Ca2Mg25Sc18Ru9 in Cm, close pair / r2SCAN+D3(BJ)-ATM / N(E) within ~0.4 eV of E_F: 0.430 states/eV per atom / defect pairing energy (negative when pairing is favourable): 0.171 eV
AgTaO3 (silver tantalate) in P4/mbm, (101) slab, film thickness 9.6 Å / DFT-PBEsol / calculated minimum vertical band gap: 2.083 eV
CrRu3 in P63/mmc, (0001) slab, film thickness 6.3 Å / DFT-PBEsol / vacuum work function: 4.88 eV
NbMoS3Se in Pm, free-standing 2D crystal, 1L nanosheet / r2SCAN+D3(BJ) / mean nearest-neighbour distance: 2.443 Å / geometric thickness (center to center of the outermost atoms): 3.246 Å / unit-cell edge length a: 3.303 Å / b-axis lattice constant: 5.717 Å
Mg2HgZnSe4 in I-42m / DFT-PBEsol / lowest zone-center optical phonon frequency (negative if imaginary): 39.96 cm⁻¹
LaCu5 in F-43m, neutral Cu vacancy (6-fold site), 24-atom supercell / DFT (LDA) / N(E) within ~0.4 eV of E_F: 0.456 states/eV per atom
Mg3Zn8Ga in Cm, neutral Zn vacancy (site 2 of 6), 36-atom cell, from the pure elements / DFT-r2SCAN / formation energy: 0.41 eV
HgZn2Te3 in I-4m2 / PET-MAD-S 1.6 (machine-learned potential) / lowest zone-center optical phonon frequency (negative if imaginary): 32.58 cm⁻¹
InGa3Se4 in Cm / SevenNet-l3i5+D3(BJ) (machine-learned potential) / lowest zone-center optical phonon frequency (negative if imaginary): 16.37 cm⁻¹
MoFe2Co2 in P-1 / DFT-r2SCAN (remark: doubtful: the cell and its end members may not have kept one structure) / energy of mixing ΔE_mix (reference states: MoFe4 and MoCo4, both in space group I4/m): -45.76 meV per atom
Ta2Mo5 in R-3m / DFT-r2SCAN / unit-cell edge length a: 4.503 Å / unit-cell parameter c: 19.39 Å / crystallographic density D_x: 12.31 g cm⁻³ / mean nearest-neighbour distance: 2.716 Å / minimum interatomic distance: 2.655 Å
TiVO4 in C2/m, (001) slab, film thickness 12.3 Å / AM05 / magnetization M: 0.16 μB/atom
Si (elemental silicon) / GW (G0W0 from r2SCAN) / calculated band gap: 1.15 eV; vs experimental value: band gap = 1.12 eV (cubic, 298 K)
Zr5Zn in P4/mmm / optB86b-vdW (remark: doubtful: it includes the strain energy of another functional's geometry) / formation energy per atom: -0.07 eV/atom
TaSe2 (tantalum(IV) selenide), free-standing 2D crystal / DFT-r2SCAN / vacuum work function: 5.55 eV
Ca2BN2F in Pnma, (001) slab, film thickness 9.9 Å / r2SCAN+D4 / electron affinity χ: 1.52 eV
LaYO3 (lanthanum yttriate) in P-6m2 / PBE0 / volume: 20.5 Å3/atom
In2Al3As3Sb2 in Imm2, neutral Sb vacancy (next to 4 In), 50-atom cell, from the pure elements / DFT-r2SCAN / formation energy: 1.22 eV
ZrCr6Ge6 in P6/mmm, (10-11) slab, film thickness 3.8 Å / r2SCAN+rVV10 / N(E) within ~0.2 eV of E_F: 0.468 states/eV per atom
La3Pt2Zn4 in C2/m, neutral La interstitial, 27-atom cell / N12 / N(E) within ~0.4 eV of E_F: 0.791 states/eV per atom
CuAu-ordered copper indium disulfide, Sb substituting for In, 25% Sb doping / TASK / calculated widest band gap in the vicinity of the Fermi level: 0.624 eV / calculated HOMO-LUMO energy gap ΔE_HL: 0.624 eV; vs experimental value: undoped CuInS2 (chalcopyrite, I-42d): band gap = 1.53 eV (300 K)
NaCl-type americium monophosphide, (110) slab, film thickness 10.0 Å / PBEsol+D4 / magnetization M: 3.00 μB/atom
Sb6S3Se2Te4 in Cm, free-standing 2D crystal, 1L nanosheet / DFT (LDA) (remark: doubtful) / electron affinity χ: 4.73 eV
Ga3AlN2P2 in R3m, (11-20) slab, film thickness 8.8 Å / r2SCAN+SOC / ionization potential (IP): 5.26 eV